Relaxed structures from a DFT study of the In vacancy at the In core of the 90° Shockley partial in InP (F-43m)

They can include metastable forms and reference structures, such as a clean host or a free molecule. Learned potentials proposed many of the starting structures, and made any amorphous part.

The defect in the dipole's cell (In287P288, net moment 1 μB), relaxed in r2SCAN:
575
Lattice="20.4103 -20.5032 0.021 22.9027 20.5032 -0.0398 0 0 16.707" pbc="T T T"
In 23.625 -16.662 0.024
P 23.513 -14.103 0.013
In 25.895 -13.21 0.012
P 11.419 -10.651 0.014
In 28.279 -9.829 0.001
P 28.306 -7.274 0.001
In 30.705 -6.437 0.022
In 8.976 -6.318 0.005
P 30.785 -3.87 0.006
P 37.697 -3.931 -0.003
P 8.89 -3.747 0.006
In 3.965 -2.977 0.012
In 1.155 0.426 -0.001
P 36.884 2.941 -0.009
P 7.883 3.013 0.023
P 14.995 3.087 0.003
In 10.25 3.877 -0.001
In 17.37 3.894 -0.014
P 17.433 6.436 0.004
P 24.598 6.42 -0.011
P 31.886 6.367 0.035
In 19.826 7.278 -0.01
In 27.02 7.272 -0.005
In 34.309 7.268 -0.011
P 12.647 9.779 -0.011
P 19.838 9.829 0.001
P 27.061 9.836 -0.01
In 15.041 10.618 0.03
In 22.234 10.693 -0.013
In 29.483 10.705 0.001
P 22.183 13.252 -0.017
P 29.462 13.274 -0.02
In 17.393 14.023 -0.006
In 24.589 14.107 -0.022
P 24.456 16.666 -0.035
In 19.643 17.495 -0.032
P 3.599 -0.427 0.053
In 8.133 0.462 0.089
In 14.531 0.571 0.125
In 31.867 3.787 0.11
P 15.007 13.168 0.085
In 33.188 -3.088 0.285
P 33.939 -0.615 0.9
In 12.066 0.623 1.437
P 36.013 -0.627 1.742
P 12.727 -3.662 1.844
In 12.667 -6.252 1.985
In 15.264 -2.928 2.014
P 30.052 -0.501 2.001
P 22.918 -0.427 2.031
In 25.367 0.441 1.978
In 40.874 0.453 2.039
P 22.878 20.065 2.048
P 17.633 -17.502 2.09
In 20.046 -16.648 2.101
P 19.917 -14.094 2.095
P 27.079 -14.057 2.096
In 15.029 -13.241 2.089
In 22.324 -13.244 2.103
P 15.027 -10.657 2.067
P 22.289 -10.687 2.089
P 29.452 -10.693 2.085
In 31.861 -9.908 2.093
In 17.459 -9.807 2.08
In 24.688 -9.828 2.096
In 10.216 -9.746 2.106
P 31.847 -7.369 2.092
P 24.723 -7.273 2.084
P 10.235 -7.158 2.091
P 17.505 -7.24 2.064
In 19.935 -6.398 2.074
In 27.123 -6.433 2.088
P 27.229 -3.872 2.071
P 5.232 -3.811 2.104
P 20.083 -3.836 2.063
In 36.517 -3.141 2.1
In 22.512 -2.971 2.064
In 29.624 -3.043 2.09
In 7.659 -2.916 2.142
P 15.885 -0.441 2.062
In 18.26 0.421 2.075
P 4.38 2.968 2.098
P 11.422 3.041 2.058
P 18.499 2.979 2.075
P 25.699 2.989 2.057
In 35.55 3.73 2.078
In 28.156 3.825 2.068
In 6.728 3.906 2.1
In 13.786 3.943 2.062
In 20.892 3.851 2.075
P 35.51 6.329 2.065
P 21.001 6.409 2.08
P 28.241 6.393 2.078
P 13.841 6.474 2.089
In 30.675 7.247 2.127
In 9.066 7.268 2.052
In 16.246 7.261 2.095
In 23.402 7.279 2.079
P 16.245 9.807 2.115
P 23.437 9.84 2.078
P 30.708 9.83 2.09
In 18.636 10.662 2.092
In 25.849 10.701 2.077
P 18.587 13.215 2.092
P 25.817 13.263 2.068
In 20.974 14.088 2.075
In 28.235 14.131 2.072
P 20.842 16.646 2.058
In 23.23 17.514 2.053
In 34.227 -6.544 2.22
In 4.809 0.425 2.159
P 33.036 2.887 2.247
P 7.271 -0.376 2.313
P 34.169 -4.004 2.407
In 32.354 0.418 2.646
P 12.289 -0.406 3.828
In 11.641 -2.881 4.039
In 28.824 0.425 4.03
In 37.101 0.433 3.992
P 13.85 -7.158 4.114
P 16.424 -3.798 4.147
P 26.436 -0.444 4.116
P 39.587 -0.43 4.059
In 14.698 0.391 4.146
P 14.92 2.966 4.125
P 36.858 2.977 4.148
In 39.297 3.852 4.131
P 10.259 6.475 4.144
P 24.447 16.652 4.143
In 19.642 17.53 4.134
P 21.231 -17.522 4.194
In 23.629 -16.665 4.214
P 16.275 -14.089 4.174
P 23.511 -14.111 4.195
In 25.904 -13.252 4.206
In 18.7 -13.24 4.18
P 11.419 -10.667 4.187
P 18.674 -10.679 4.166
P 25.857 -10.703 4.187
In 28.258 -9.891 4.185
In 21.09 -9.83 4.175
In 13.83 -9.744 4.153
P 21.134 -7.27 4.16
P 28.253 -7.347 4.178
In 30.662 -6.599 4.186
In 16.306 -6.359 4.157
In 23.542 -6.409 4.168
In 9.034 -6.237 4.189
P 30.643 -4.075 4.162
P 23.681 -3.851 4.152
P 37.707 -3.902 4.202
P 9.068 -3.634 4.196
In 3.954 -2.994 4.189
In 18.89 -2.969 4.153
In 26.088 -2.993 4.155
P 3.573 -0.448 4.209
P 19.344 -0.435 4.205
In 1.162 0.432 4.168
In 21.776 0.433 4.159
P 29.353 2.946 4.178
P 22.073 2.985 4.162
P 7.882 3.08 4.182
In 17.307 3.827 4.157
In 10.26 3.938 4.159
In 24.493 3.854 4.15
P 17.407 6.386 4.18
P 24.61 6.417 4.161
P 31.879 6.357 4.239
In 19.802 7.247 4.169
In 34.309 7.249 4.159
In 12.656 7.282 4.18
In 27.031 7.281 4.163
P 12.643 9.822 4.179
P 19.829 9.804 4.174
P 27.078 9.85 4.161
In 15.051 10.611 4.212
In 22.224 10.677 4.167
In 29.502 10.735 4.171
P 22.178 13.236 4.161
P 29.51 13.316 4.155
In 17.396 14.044 4.187
In 24.582 14.095 4.156
In 31.849 3.777 4.328
P 15.029 13.151 4.263
In 32.928 -3.127 4.486
In 8.391 0.568 4.469
P 32.252 -0.637 5.124
In 10.901 0.582 5.724
P 30.171 -0.635 5.943
P 36.13 -0.499 6.134
P 15.043 -10.634 6.246
P 17.522 -7.248 6.236
In 19.947 -6.403 6.248
In 12.671 -6.29 6.241
P 20.1 -3.847 6.233
P 12.736 -3.71 6.221
In 29.583 -3.132 6.235
In 22.524 -2.98 6.244
P 22.944 -0.441 6.245
In 40.84 0.44 6.156
In 25.351 0.455 6.236
P 11.434 3.043 6.211
P 25.683 3 6.248
In 13.819 3.849 6.228
In 20.871 3.834 6.248
In 28.124 3.854 6.24
P 13.839 6.406 6.246
P 35.557 6.412 6.25
In 23.397 7.263 6.249
P 25.805 13.242 6.242
In 20.974 14.095 6.246
In 28.222 14.104 6.241
P 20.838 16.655 6.224
In 23.227 17.525 6.227
P 22.877 20.078 6.214
P 17.607 -17.51 6.267
In 20.029 -16.659 6.282
P 19.906 -14.101 6.274
P 27.092 -14.084 6.301
In 22.318 -13.254 6.284
In 15.069 -13.202 6.264
P 22.278 -10.694 6.269
P 29.457 -10.707 6.278
In 31.853 -9.883 6.292
In 10.216 -9.757 6.277
In 17.475 -9.806 6.253
In 24.68 -9.84 6.275
P 24.707 -7.284 6.262
P 31.846 -7.343 6.299
P 10.232 -7.173 6.274
In 27.111 -6.464 6.267
P 27.191 -3.907 6.256
P 5.213 -3.846 6.266
In 36.509 -3.048 6.274
In 7.633 -2.939 6.28
In 15.24 -2.926 6.264
In 4.674 0.415 6.339
In 18.1 0.423 6.282
P 4.398 2.972 6.28
P 18.461 2.969 6.256
In 6.774 3.869 6.301
In 35.641 3.851 6.277
P 20.992 6.395 6.257
P 28.23 6.414 6.259
In 9.079 7.244 6.263
In 16.231 7.24 6.271
In 30.662 7.27 6.304
P 16.243 9.79 6.297
P 23.431 9.824 6.253
P 30.7 9.843 6.267
In 18.635 10.646 6.263
In 25.844 10.682 6.25
P 18.595 13.198 6.264
In 34.237 -6.532 6.366
P 7.046 -0.449 6.413
P 15.635 -0.386 6.373
P 33.221 2.942 6.427
P 34.192 -3.987 6.482
In 33.847 0.465 6.817
P 10.782 -0.371 8.164
In 29.123 0.433 8.187
In 37.366 0.408 8.17
In 13.836 -9.767 8.347
P 21.134 -7.262 8.344
P 13.874 -7.195 8.328
In 16.323 -6.39 8.331
In 23.544 -6.401 8.349
P 37.696 -3.93 8.35
P 16.481 -3.84 8.313
P 23.692 -3.84 8.338
In 18.923 -2.989 8.33
In 26.1 -2.967 8.336
In 11.322 -2.883 8.252
P 19.351 -0.453 8.321
P 39.755 -0.45 8.283
P 26.636 -0.437 8.252
In 21.755 0.436 8.315
P 36.88 2.941 8.346
P 22.061 2.985 8.337
P 29.389 2.975 8.306
In 24.48 3.862 8.335
In 39.294 3.864 8.327
P 10.27 6.379 8.34
P 24.595 6.418 8.344
In 12.65 7.241 8.328
In 19.814 7.264 8.347
In 34.307 7.262 8.343
P 12.647 9.782 8.341
P 27.055 9.829 8.345
In 22.23 10.687 8.341
P 22.182 13.247 8.335
P 29.451 13.256 8.336
In 17.392 14.024 8.347
In 24.587 14.104 8.329
P 24.457 16.663 8.312
In 19.642 17.495 8.321
P 21.239 -17.521 8.371
In 23.643 -16.669 8.389
P 16.276 -14.079 8.359
P 23.522 -14.109 8.373
In 18.7 -13.231 8.362
In 25.913 -13.232 8.383
P 11.416 -10.659 8.371
P 18.67 -10.671 8.35
P 25.881 -10.678 8.364
In 21.087 -9.822 8.354
In 28.285 -9.844 8.363
P 28.306 -7.285 8.358
In 30.703 -6.441 8.378
In 8.964 -6.342 8.37
P 30.783 -3.873 8.36
P 8.884 -3.786 8.379
In 3.967 -2.978 8.358
In 1.151 0.428 8.379
P 7.953 2.931 8.353
P 14.935 3.056 8.358
In 10.317 3.816 8.356
In 17.327 3.858 8.353
P 17.422 6.41 8.357
P 31.883 6.362 8.388
In 27.017 7.267 8.351
P 19.834 9.819 8.354
In 15.041 10.62 8.384
In 29.476 10.693 8.359
P 15.007 13.17 8.439
P 3.588 -0.435 8.47
In 8.33 0.357 8.467
In 14.519 0.525 8.543
In 31.866 3.783 8.462
In 33.186 -3.09 8.639
P 33.936 -0.617 9.252
P 36.01 -0.629 10.095
P 12.726 -3.634 10.319
In 12.149 0.322 10.341
In 25.378 0.441 10.337
P 17.63 -17.501 10.444
P 19.913 -14.092 10.447
In 15.027 -13.247 10.45
P 15.028 -10.666 10.441
P 22.285 -10.685 10.44
P 29.457 -10.719 10.447
In 31.86 -9.915 10.447
In 17.459 -9.815 10.441
In 24.686 -9.827 10.444
P 31.846 -7.375 10.447
P 17.512 -7.25 10.435
P 24.721 -7.271 10.434
In 19.939 -6.404 10.434
In 27.121 -6.431 10.437
In 12.66 -6.212 10.391
P 27.228 -3.871 10.423
P 5.219 -3.812 10.449
P 20.096 -3.844 10.432
In 22.519 -2.971 10.423
In 29.623 -3.043 10.443
In 15.256 -2.949 10.379
P 30.051 -0.501 10.355
P 22.935 -0.43 10.401
In 18.269 0.406 10.449
In 40.861 0.453 10.396
P 18.487 2.967 10.434
P 25.703 2.988 10.41
In 35.546 3.73 10.433
In 6.808 3.834 10.426
In 20.88 3.846 10.428
In 28.159 3.823 10.421
In 13.73 3.924 10.421
P 35.507 6.327 10.421
P 20.994 6.404 10.437
P 28.241 6.391 10.431
P 13.821 6.458 10.435
In 9.086 7.236 10.417
In 16.229 7.245 10.441
In 23.396 7.275 10.434
P 23.431 9.836 10.433
P 30.708 9.825 10.446
In 18.629 10.654 10.443
In 25.843 10.697 10.431
P 18.584 13.208 10.445
P 25.811 13.26 10.42
In 20.97 14.083 10.426
In 28.229 14.129 10.425
P 20.84 16.641 10.409
In 23.228 17.509 10.402
P 22.857 20.058 10.409
In 20.044 -16.646 10.453
P 27.107 -14.112 10.457
In 22.32 -13.242 10.451
In 10.217 -9.743 10.462
P 10.235 -7.161 10.454
In 36.516 -3.144 10.454
In 7.646 -2.926 10.519
P 15.902 -0.467 10.462
In 4.899 0.419 10.528
P 11.417 2.889 10.453
P 4.429 2.959 10.454
In 30.676 7.245 10.48
P 16.239 9.794 10.466
In 34.225 -6.547 10.575
P 33.034 2.887 10.601
P 7.393 -0.365 10.725
P 34.168 -4.007 10.76
In 32.353 0.417 11
In 11.402 -2.317 12.239
In 37.094 0.431 12.346
P 39.577 -0.435 12.413
In 28.828 0.426 12.387
In 14.456 0.489 12.356
P 21.241 -17.52 12.539
In 23.64 -16.661 12.543
P 16.275 -14.094 12.532
P 23.51 -14.109 12.539
In 25.904 -13.257 12.533
In 18.698 -13.241 12.533
P 11.419 -10.662 12.544
P 18.675 -10.682 12.524
P 25.857 -10.707 12.53
In 28.255 -9.885 12.528
In 21.09 -9.83 12.528
In 13.826 -9.731 12.519
P 21.139 -7.272 12.518
P 28.252 -7.342 12.527
P 13.853 -7.144 12.489
In 30.662 -6.599 12.54
In 16.309 -6.35 12.52
In 23.544 -6.408 12.52
In 9.002 -6.248 12.539
P 30.643 -4.075 12.516
P 23.686 -3.851 12.51
P 16.425 -3.794 12.517
In 3.945 -2.999 12.534
In 18.886 -2.973 12.512
In 26.091 -2.991 12.509
P 3.576 -0.452 12.531
P 26.442 -0.443 12.477
In 1.165 0.434 12.507
In 21.777 0.431 12.523
P 29.355 2.947 12.533
P 14.908 3.016 12.48
P 22.073 2.982 12.51
P 36.854 2.975 12.501
In 17.309 3.842 12.513
In 24.493 3.849 12.502
In 39.294 3.848 12.485
In 10.315 3.894 12.504
P 10.277 6.433 12.521
P 17.399 6.396 12.532
P 24.606 6.411 12.514
In 12.663 7.273 12.536
In 19.796 7.251 12.524
In 27.026 7.272 12.516
In 34.309 7.253 12.515
P 12.642 9.812 12.535
P 19.824 9.806 12.528
P 27.068 9.838 12.514
In 22.221 10.677 12.522
In 29.488 10.72 12.523
P 22.175 13.235 12.515
P 29.486 13.292 12.506
In 17.394 14.039 12.54
In 24.579 14.093 12.508
P 24.44 16.649 12.495
In 19.641 17.526 12.486
P 37.706 -3.906 12.555
P 9.011 -3.677 12.553
P 19.348 -0.442 12.577
P 7.941 3.043 12.567
P 31.88 6.358 12.594
In 15.051 10.603 12.565
P 15.027 13.144 12.616
In 31.85 3.778 12.683
In 32.928 -3.127 12.839
In 8.584 0.588 12.929
P 32.255 -0.636 13.478
P 30.175 -0.634 14.299
P 11.065 0.643 14.284
P 12.654 -3.536 14.384
In 12.638 -6.15 14.542
P 36.13 -0.5 14.49
In 40.837 0.437 14.503
P 17.608 -17.513 14.616
In 20.029 -16.66 14.624
P 19.905 -14.103 14.625
P 27.084 -14.065 14.639
In 22.314 -13.252 14.629
In 15.07 -13.203 14.62
P 22.279 -10.694 14.62
P 29.454 -10.691 14.622
P 15.048 -10.634 14.599
In 31.856 -9.884 14.646
In 17.478 -9.804 14.61
In 24.678 -9.837 14.617
In 10.222 -9.737 14.632
P 24.709 -7.283 14.613
P 17.528 -7.247 14.594
P 10.235 -7.149 14.62
In 27.111 -6.459 14.617
In 19.952 -6.403 14.605
P 5.183 -3.851 14.625
P 27.193 -3.903 14.61
P 20.102 -3.849 14.591
In 29.585 -3.13 14.589
In 7.602 -2.977 14.598
In 22.524 -2.982 14.6
In 36.51 -3.049 14.627
In 15.175 -2.874 14.585
P 22.945 -0.443 14.605
P 15.502 -0.324 14.604
In 4.691 0.438 14.624
In 18.008 0.43 14.59
In 25.352 0.456 14.594
P 11.351 2.854 14.623
P 4.395 2.987 14.62
P 18.465 2.968 14.598
P 25.685 3.001 14.601
In 13.779 3.771 14.609
In 20.875 3.832 14.594
In 6.763 3.896 14.634
In 28.125 3.856 14.594
In 35.641 3.853 14.631
P 13.8 6.347 14.608
P 20.991 6.394 14.607
P 28.233 6.417 14.612
P 35.557 6.414 14.605
In 16.2 7.207 14.627
In 9.069 7.268 14.596
In 23.396 7.262 14.601
P 23.429 9.823 14.607
P 30.706 9.851 14.619
In 18.621 10.632 14.618
In 25.841 10.68 14.604
P 18.589 13.188 14.618
P 25.8 13.24 14.596
In 20.969 14.089 14.6
In 28.216 14.098 14.59
P 20.836 16.651 14.578
In 23.226 17.522 14.58
P 22.874 20.075 14.551
P 31.847 -7.343 14.652
In 34.238 -6.534 14.719
P 7.073 -0.458 14.694
In 30.665 7.277 14.658
P 16.228 9.765 14.651
P 34.194 -3.988 14.836
P 33.221 2.943 14.782
In 33.848 0.466 15.172
P 10.521 -0.262 16.254
In 11.306 -2.816 16.451
In 29.124 0.435 16.542
In 37.37 0.408 16.523
P 13.863 -7.159 16.612
P 16.448 -3.806 16.63
P 19.299 -0.436 16.635
P 26.638 -0.437 16.608
P 39.76 -0.45 16.636
P 21.229 -17.524 16.715
P 16.281 -14.081 16.711
In 18.704 -13.233 16.715
P 18.676 -10.673 16.704
P 25.876 -10.661 16.709
In 21.092 -9.824 16.709
In 13.832 -9.741 16.678
P 21.139 -7.264 16.699
In 16.314 -6.363 16.668
In 23.548 -6.404 16.703
P 23.694 -3.842 16.693
In 18.902 -2.976 16.669
In 26.101 -2.967 16.691
In 21.72 0.436 16.652
P 22.06 2.984 16.686
P 29.39 2.977 16.661
In 24.48 3.862 16.686
In 39.298 3.862 16.678
P 10.255 6.42 16.672
In 12.654 7.238 16.689
